Simulation summary

Compound & Method & Remark & Result \\
\hline
amorphous Zr40Hf39Al21 oxynitride with 7% N & r2SCAN with HSE06's shift & a learned potential made the glass & calculated band gap energy by the Tauc method 4.48 eV; index of refraction (n) for 633 nm light 2.135 \\
amorphous In16Ge25Sb20Se39 & r2SCAN with HSE06's shift & a learned potential made the glass; this method failed a lab check: Tauc gap, between like materials & calculated band gap energy by the Tauc method 0.431 eV \\
amorphous Ge11Te64S25 & r2SCAN with HSE06's shift & a learned potential made the glass; this method failed a lab check: Tauc gap, between like materials & calculated band gap energy by the Tauc method 0.766 eV \\
amorphous HfO2-ZrO2-Al2O3 (molar ratio 55.1:32.6:12.4) & r2SCAN with HSE06's shift & a learned potential made the glass & calculated band gap energy by the Tauc method 5.33 eV; index of refraction (n) for 633 nm light 2.062 \\
amorphous (Ta2O5)0.342(HfO2)0.376(SiO2)0.282 & r2SCAN with HSE06's shift & a learned potential made the glass & calculated band gap energy by the Tauc method 4.92 eV; index of refraction (n) for 633 nm light 1.991 \\
amorphous Sb34Te58S8 & r2SCAN with HSE06's shift & a learned potential made the glass; this method failed a lab check: Tauc gap, between like materials & calculated band gap energy by the Tauc method 0.758 eV \\
amorphous Ge51Nb30Si19 oxide & r2SCAN with HSE06's shift & a learned potential made the glass & calculated band gap energy by the Tauc method 4.88 eV; index of refraction (n) for 633 nm light 1.736 \\
amorphous (GeO2)0.259(TiO2)0.124(Al2O3)0.036(TeO2)0.58 & r2SCAN with HSE06's shift & a learned potential made the glass & calculated band gap energy by the Tauc method 3.80 eV; index of refraction (n) for 633 nm light 2.049 \\
amorphous Al0.65B0.35O0.719N0.521 & r2SCAN with HSE06's shift & a learned potential made the glass & calculated band gap energy by the Tauc method 5.05 eV; index of refraction (n) for 633 nm light 1.797 \\
amorphous Sn6Sb60Te29Se5 & r2SCAN with HSE06's shift & a learned potential made the glass; this method failed a lab check: Tauc gap, between like materials & calculated band gap energy by the Tauc method 0.247 eV \\
amorphous (La2O3)0.17(PbO)0.164(TeO2)0.667 & r2SCAN with HSE06's shift & a learned potential made the glass & calculated band gap energy by the Tauc method 3.65 eV; index of refraction (n) for 633 nm light 2.106 \\
amorphous (HfO2)0.685(SiO2)0.21(Y2O3)0.072(La2O3)0.033 & r2SCAN with HSE06's shift & a learned potential made the glass & calculated band gap energy by the Tauc method 5.60 eV; index of refraction (n) for 633 nm light 1.970 \\
amorphous Nb2O5-Al2O3-La2O3-SiO2 (molar ratio 44.9:34.6:7.5:13.1) & r2SCAN with HSE06's shift & a learned potential made the glass & calculated band gap energy by the Tauc method 4.39 eV; index of refraction (n) for 633 nm light 1.970 \\
amorphous Si92Ca8 oxynitride with 76% N & r2SCAN with HSE06's shift & a learned potential made the glass & calculated band gap energy by the Tauc method 4.61 eV; index of refraction (n) for 633 nm light 1.937 \\
amorphous Zr64Al17Sr14La5 oxynitride with 38% N & r2SCAN with HSE06's shift & a learned potential made the glass & calculated band gap energy by the Tauc method 3.41 eV; index of refraction (n) for 633 nm light 2.277 \\
amorphous Si23Te77 & r2SCAN with HSE06's shift & a learned potential made the glass; this method failed a lab check: Tauc gap, between like materials & calculated band gap energy by the Tauc method 0.998 eV \\
amorphous (GeO2)0.28(TiO2)0.22(TeO2)0.5 & r2SCAN with HSE06's shift & a learned potential made the glass & calculated band gap energy by the Tauc method 3.71 eV; index of refraction (n) for 633 nm light 2.077 \\
amorphous (SiO2)0.87(Na2O)0.13 & r2SCAN with HSE06's shift & a learned potential made the glass & calculated band gap energy by the Tauc method 6.47 eV; index of refraction (n) for 633 nm light 1.465 \\
amorphous (HfO2)0.667(Ta2O5)0.093(ZrO2)0.186(PbO)0.055 & r2SCAN with HSE06's shift & a learned potential made the glass & calculated band gap energy by the Tauc method 4.95 eV; index of refraction (n) for 633 nm light 2.122 \\
amorphous Ta77Ti17Hf6 oxide & r2SCAN with HSE06's shift & a learned potential made the glass & calculated band gap energy by the Tauc method 4.48 eV; index of refraction (n) for 633 nm light 2.116 \\
amorphous Hf83Al17 oxynitride with 50% N & r2SCAN with HSE06's shift & a learned potential made the glass & calculated band gap energy by the Tauc method 3.43 eV; index of refraction (n) for 633 nm light 2.405 \\
amorphous (Ta2O5)0.639(TiO2)0.213(ZrO2)0.148 & r2SCAN with HSE06's shift & a learned potential made the glass & calculated band gap energy by the Tauc method 4.51 eV; index of refraction (n) for 633 nm light 2.144 \\
amorphous Si55Mg45 oxide & r2SCAN with HSE06's shift & a learned potential made the glass & calculated band gap energy by the Tauc method 5.89 eV; index of refraction (n) for 633 nm light 1.568 \\
amorphous Ge36Te64 & r2SCAN with HSE06's shift & a learned potential made the glass; this method failed a lab check: Tauc gap, between like materials & calculated band gap energy by the Tauc method 0.429 eV \\